Simulation summary

DFT-r2SCAN run on PtS2 [P-3m1], sheet, 2 layers finished: electron affinity = 4.80 eV
PBEsol+D3(BJ) run on MgGeBr6 [R3], two-dimensional crystal, 2 layers (remark: doubtful) finished: electron affinity = 5.53 eV
revPBE run on ZrO2, (010) slab, about 8 Å thick, with Hf for the outermost Zr finished: electron affinity = 1.75 eV
HSE06@PBE run on LiNbS3 [R3c], (11-20) slab, 12.6 Å film finished: electron affinity = 4.74 eV
WC run on MnPtSeS3, two-dimensional crystal (remark: doubtful) finished: electron affinity = 5.60 eV
PW91 run on In2TeSe [R3m], sheet, 3 layers (remark: doubtful) finished: electron affinity = 4.36 eV
DFT (LDA) run on RbGaF4, (100) film, about 7 Å thick (on the ordered crystal's own axes) (remark: doubtful) finished: electron affinity = 3.52 eV
SCAN run on Na2PtC2 [P-3m1], (11-20) surface, 9.1 Å film finished: electron affinity = 3.28 eV
MS2 run on ordered GaP0.25As0.75 [Cm], (010) slab, 6.0 Å film finished: electron affinity = 4.82 eV
r2SCAN+D3(BJ) run on Janus SnSSe [P3m1], sheet, 3 layers (remark: doubtful) finished: electron affinity = 5.06 eV
DFT-HSE06 run on HfTiO4 [P21/m], (010) surface, 3.6 Å film finished: electron affinity = 3.46 eV
HSE06@PBE run on SnGeSTe [Cm], (010) slab, 6.3 Å film finished: electron affinity = 4.01 eV